Simulation summary

1. bare a-Al2O3, Cl atom (bonded to Zr, and to Al of the surface; one of 2 alike) of intact adsorbed ZrCl4, adsorbate coverage of 0.90 per nm²: r2SCAN+rVV10 (remark: one small patch, and a learned potential made the glass; at best metastable, as a reacted form is lower) bond distance R(Cl–Zr) 2.60 Å, adsorbate–surface Cl–Al bond length 2.33 Å, perpendicular height above the outermost heavy atom of the adsorbate-free substrate 1.3 Å
2. fluorine-passivated Si(100)-2×1 surface with a single F on every dimer atom, Cl atom (bonded to Zr; one of 4 alike) of intact adsorbed ZrCl4, adsorbate coverage of 0.85 per nm²: r2SCAN+rVV10 (remark: at best metastable, as a reacted form is lower) bond distance R(Cl–Zr) 2.32 Å, perpendicular height above the outermost heavy atom of the adsorbate-free substrate 3.0 Å